[GGA-PBEsol] Sc-substituted SrHfO3 perovskite (2 Sc replacing Hf, 1 O vacancy, 8-f.u. cell), 0 K clamped monodomain response, lowest-energy atomic arrangement found, zero-stress geometry in Pm, axes apc ≤ bpc ≤ cpc (remark: the same calculation in r2SCAN+rVV10 missed its lab check): mean static permittivity = 27.1, static permittivity along a = 29.1, static permittivity along b = 26.3, static permittivity along c = 26.0
[GGA-PBEsol] SrHg3 (P63/mmc), crystal structure from r2SCAN: ballistic conductance per area (across the (0001) plane) = 0.596 ×10¹⁵ S/m², ballistic conductance per area (across the (10-10) plane) = 0.494 ×10¹⁵ S/m², ballistic conductance per area (across the (11-20) plane) = 0.508 ×10¹⁵ S/m², ballistic conductance per area (across the (10-11) plane) = 0.564 ×10¹⁵ S/m²
[PBE0-D3(BJ)//ωB97X-D3(BJ)] gas-phase dissociation C6HF5 → C6HF4 (SMILES Fc1[c]cc(F)c(F)c1F) + F, parent molecule: pentafluorobenzene (remark: not checked against measurements): bond dissociation energy at 0 K = 5.23 eV
[HSE06 on r2SCAN+rVV10 geometries] isolated slab of 6 cation layers cleaved from bulk brookite TiO2 parallel to (100), orientation given for a 9.2 × 5.4 × 5.1 Å bulk cell, each surface carrying 1 adsorbed HF per 28 Å² (remark: this method missed its lab check; sensitive to the arrangement of H; the k-mesh can miss a band edge): ionisation energy (from the bulk band edge, mean of both faces) = 8.99 eV
[a mean-field microkinetic model on RPBE//rev-vdW-DF2 (worse than guessing on published processes)] Mo thermal ALD on Mo(110) with Mo(CO)6 as the precursor and HCHO as the co-reactant, doses: 10 Pa for 2 s then 100 Pa for 10 s, with 5 s purges (remark: this model missed its lab check; the model has no sink for the precursor's carbon, so any that stays limits growth; saturation is unsure, as dense layers rebuild the surface; no growth of Mo, with solid C favoured; that may be false, as this functional puts deposition too far uphill; the precursor alone deposits more if its residues can form a compound): net Mo growth per cycle (200 °C) = 0.00 atoms/nm²
[RPBE on rescaled r2SCAN geometries] Rh (rhodium) (Fm-3m), freestanding (111) thin film (t = 3.08 nm), 14 monolayers, 300 K, transport along [10-1] (remark: not checked against measurements; functionals differ widely on its moments): ballistic conductance per width (Fermi level shifted by -0.2 eV) = 75.9 G₀/nm, ballistic conductance per width (Fermi level shifted by -0.1 eV) = 73.6 G₀/nm, ballistic conductance per width (Fermi level shifted by +0.1 eV) = 72.2 G₀/nm, ballistic conductance per width (Fermi level shifted by +0.2 eV) = 72.6 G₀/nm
[PBEsol with spin–orbit coupling + Boltzmann transport] bcc W(100) roughened by 0.25 monolayer of its own atoms on random lattice sites, averaged over 2 configurations, surface cell area 161 Å² (remark: the same calculation in r2SCAN missed its lab check; the bare face reconstructs in this cell): diffuseness 1 - p of electron scattering (share of drift momentum lost, 0 if specular) = 0.779, added resistivity times thickness per surface of a thick film = 15.75 μΩ cm nm
[r²SCAN] Ni2Si (dinickel silicide) (Pnma), Ni vacancy (V_Ni) (remark: not checked against measurements): migration volume (along b) = 3.1 Å³, Vineyard attempt frequency (along b) = 2.0 THz, magnitude of the saddle's imaginary frequency (along b) = 3.1 THz